Task: estimate the DFT (r2SCAN) result for TmPdH3 [No. 221] (remark: 4f moments left out).
Answer: total magnetic moment per atom 0.00 Bohr magnetons per atom

Q: What does hybrid DFT (HSE06) give for Mn2SeS [No. 187]?
A: The total magnetic moment per atom is 0.00 Bohr magnetons per atom.

Q: What does r2SCAN+rVV10 give for TlSbSe2 [P-1]?
A: The total magnetic moment per atom is 0.00 Bohr magnetons per atom.

Task: estimate the r2SCAN+rVV10 result for K2TeI6 [P42/m].
Answer: total magnetic moment per atom 0.00 Bohr magnetons per atom

Task: estimate the DFT (r2SCAN) result for BaCuNiO3 [No. 2] (remark: the magnetic order is undecided).
Answer: total magnetic moment per atom 0.00 Bohr magnetons per atom

Q: What does r2SCAN+U give for Co2AsO3(AsO4) [No. 1]?
A: The total magnetic moment per atom is 0.00 Bohr magnetons per atom.

Q: What does DFT (PBE) give for Rb2AgVSe4 [No. 70]?
A: The total magnetic moment per atom is 0.00 Bohr magnetons per atom.

Q: What does r2SCAN+rVV10 give for Cs3ReO5 [No. 63]?
A: The total magnetic moment per atom is 0.00 Bohr magnetons per atom.